DFT results

Task: estimate the r2SCAN+rVV10 result for a shorted capacitor of polar (Pca21) Hf0.5Zr0.5O2 (001) between Mo(110) electrodes (8 cation planes thick, ordered alloy, bcc Mo strained to fit the film, abrupt single-domain model, polarization counted from cubic fluorite, with Al in place of the metal of the electrode's first plane at its top interface, polarized away from the top interface, at the interface that the polarization points away from) (remark: not checked against measurements; an electrode reconstructed).
Answer: distance from the film's outermost cations to the electrode's first plane 2.76 Å, buckling of the electrode's first plane 0.37 Å, Bader charge of the nearer half of the electrode 5.81 e/nm², mean Bader charge of the film's outermost O -1.56 e and greatest height of the film's O beyond its outermost cations 2.03 Å

Task: estimate the r2SCAN+rVV10 result for Si dangling-bond defect of the Si_2O≡Si type near the interface of HfSiO4 on Si(001) (0.6 Å into the Si from interface 2, the lower (001) face of Si against HfSiO4, total charge 0, reaction: Si-F + H2O → Si-OH + HF) (remark: one path at one site in one model; not checked against measurements).
Answer: energy of the initial state relative to the neutral passivated site alone and H2O in the gas -0.99 eV, energy of the transition state relative to the neutral passivated site alone and H2O in the gas 0.96 eV and energy of the final state relative to the neutral passivated site alone and H2O in the gas -0.06 eV

Q: What does HSE06+D3(BJ) give for an O monovacancy near the interface of SnO(001) capped with amorphous Al2O3 (6.1 Å deep in the a-Al2O3 layer measured from interface 2, bonded to 3 Al) (remark: one site in one model; one charge is only metastable; not converged with the cell's size; this method missed its lab check; includes rebonding)?
A: The mass-weighted displacement ΔQ between the charge states (+1/0) is 6.4 amu^½ Å.

Task: estimate the rev-vdW-DF2 result for the reaction BH3* → BH2* + H* on Rh(111) precovered with 1.3 hfac per nm² (1.57 nm² cell, hfac: hexafluoroacetylacetonate) (remark: not checked against measurements).
Answer: reaction energy (each species adsorbed separately) -0.06 eV

Q: What does RPBE//rev-vdW-DF2 give for the reaction Ir(acac)3* → Ir(acac)2* + acac* on Ir(211) precovered with 5.5 H per nm² (1.82 nm² cell, acac: acetylacetonate) (remark: DFT didn't follow the whole path; the reactant is unbound in this method, so this means little)?
A: The activation barrier from the adsorbed reactant is 1.52 eV.

Q: What does DD-PBE0 + transition-state theory with r2SCAN prefactors give for an interstitial H2 molecule in amorphous In-Ga-Zn oxide (In:Ga:Zn = 5:1:3) (mean over sites beside voids) (remark: a learned potential made the glass; not checked against measurements)?
A: The log10 of the lowest-barrier hop's rate per second (charge 0, H2 moves to another place, at 100 °C) is -2.4, the log10 of the lowest-barrier hop's rate per second (charge 0, H2 moves to another place, at 250 °C) is 1.8 and the log10 of the lowest-barrier hop's rate per second (charge 0, H2 moves to another place, at 400 °C) is 4.1.

Task: estimate the HSE06 on r2SCAN+rVV10 geometries result for the tetragonal (P42/nmc) phase of ZrO2 doped with La on 6.25% of cation sites, with 1.56% of the O sites vacant for charge compensation (epitaxially strained to the (111) plane of the polar phase at -1% biaxial strain, in its own lowest-energy orientation, single Zr30La2O63 SQS) (remark: the same calculation in r2SCAN+rVV10 missed its lab check).
Answer: energy relative to the polar Pca21 film -3.2 meV per formula unit

Task: estimate the r²SCAN result for an isolated [110] nanowire with a diameter of 0.79 nm, made of cubic OsSi (space group Pm-3m) (modeled as a periodic Os8Si8 cell of 16 atoms).
Answer: share of the bulk's bonds lost in the ideal cut (bonds of up to 3.05 Å) 34 % and share of undercoordinated atoms in the ideal cut 88 %

Task: estimate the r²SCAN result for an O atom (bonded to 4 Zn at 1.89 to 2.12 Å) in a-GaZnO (Ga:Zn = 1:2) (quenched sample no. 4, free of defects) (remark: such values missed their lab check; a learned potential made the glass; the sign means little, as η is near 1).
Answer: quadrupole coupling C_Q of ¹⁷O 2.15 MHz and field-gradient asymmetry η 0.92

Task: estimate the DD-PBE0 on HSE06 geometries result for N on O's site next to Na on Zn's site in wurtzite ZnO (space group P63mc) (charge -1, spin 1/2, about C3v symmetry, nucleus: Na with 3 O at 2.16 to 2.17 Å and 1 N at 2.30 Å, part of the defect, 2.3 Å from the atom with the most spin).
Answer: quadrupole coupling eQVzz/h of ²³Na 4.49 MHz and net spin on the atom (in its Voronoi cell) 0.037 electrons

Task: estimate the r²SCAN result for CuI (space group F-43m) (in tension along [100], other stresses relaxed) (remark: past the first instability in r2SCAN).
Answer: strain energy (at 60% tensile strain) 752.8 meV/atom, strain energy (at 62.5% tensile strain) 803.2 meV/atom, strain energy (at 65% tensile strain) 853.8 meV/atom, strain energy (at 67.5% tensile strain) 904.4 meV/atom and strain energy (at 70% tensile strain) 954.6 meV/atom

Q: What does optB88-vdW//rev-vdW-DF2 give for HCN/Ni2Al3(10-11) (Al-terminated) (remark: the same calculation in rev-vdW-DF2 missed its lab check on binding energies)?
A: The harmonic free energy of adsorption at 10 Pa (200 °C) is -1.27 eV, the harmonic free energy of adsorption at 10 Pa (300 °C) is -1.01 eV and the harmonic free energy of adsorption at 10 Pa (400 °C) is -0.75 eV.

Q: What does GGA-PBEsol give for the band of the bend of NH bonded to two Si (5 modes per cell) at the reacting site before the step N-H* + HfCl4 → N-HfCl3* + HCl on β-Si3N4(10-10) with 4.5 NH2 and 4.5 NH per nm² (1.3 nm² cell) (remark: not checked against measurements)?
A: The infrared intensity (per cell, field normal to the surface) is 1.9 km/mol.

Q: What does r²SCAN give for an O atom (bonded to 2 In and 2 Zn at 2.09 to 2.26 Å) in amorphous phase of In-Ga-Zn-O with 5:1:6 cation stoichiometry (quenched sample no. 5, free of defects) (remark: such values missed their lab check; a learned potential made the glass)?
A: The quadrupole coupling C_Q of ¹⁷O is 4.57 MHz and the field-gradient asymmetry η is 0.80.

Task: estimate the rev-vdW-DF2 result for the reaction SiH3Cl* → SiH3* + Cl* on Si-terminated Mo3Si(110) precovered with 3.0 CO per nm² (1.35 nm² cell) (remark: this method missed its lab check on clean surfaces' barriers).
Answer: activation barrier from the adsorbed reactant 0.23 eV, reverse activation barrier from the separately adsorbed products 0.22 eV, energy of the transition state relative to the gas-phase reactant -1.29 eV and energy of the transition state less that on the clean surface, both relative to the gas 0.07 eV

Q: What does GGA-PBEsol give for the band of the symmetric Ru-C stretch of CH3 bonded to three Ru (one mode per cell) at the reacting site before the step Me* → CH2* + H* (earlier: Me is adsorbed alone) on clean Ru(0001) (cell area 1.0 nm²)?
A: The mean length of the stretching bonds is 2.238 Å.